{"formula": "Mg3AlSc2Cd2", "sg": "Immm", "xc": "PET-OMAD-S (machine-learned potential)", "Debye temperature from elastic constants [K]": 318.3}
{"formula": "TiIrSi", "sg": "Pnma", "case": "Li_Ti center, site fraction 1/8", "xc": "r2SCAN", "a-axis length [Å]": 6.224, "unit-cell edge length b [Å]": 3.879, "cell parameter along the c axis [Å]": 7.183, "average distance from the impurity site to the 11 nearest atoms [Å]": 2.799, "ΔV_atom/V_atom [%]": -0.034}
{"formula": "Sc3PdO", "sg": "I4/mcm", "case": "(100) surface, 6.0 Å film", "xc": "PBEsol", "density of electronic states g(E) within roughly 0.2 eV on either side of the Fermi level [states/eV per atom]": 0.936}
{"formula": "(111) Ni8N surface", "sg": "Fm-3m", "case": "8.2-Å-thick slab", "xc": "r²SCAN+rVV10", "work function [eV]": 5.2}
{"formula": "PdGeSe4", "sg": "P2/m", "case": "2D sheet, number of layers: 2", "xc": "rVV10", "ionization potential (IP) [eV]": 5.7}
{"formula": "TaTe3", "sg": "P21/m", "case": "neutral V_Te center (site 5 of 6), tantalum-rich, 32 atoms/cell", "xc": "r²SCAN+D3(BJ)", "defect formation enthalpy ΔH_f [eV]": 1.9}
{"formula": "(100) Zr8Au surface", "sg": "I4/mmm", "case": "19.1-Å-thick slab", "xc": "LDA", "calculated band gap E_g [eV]": 0.0}
{"formula": "(11-20) Rb4BeP2 surface", "sg": "R-3m", "case": "11.5-Å-thick slab", "xc": "r2SCAN", "EA [eV]": 1.5}